Computed values

- RbWO2F3 (No. 74): hybrid DFT (HSE06) calculated E_gap 5.8 eV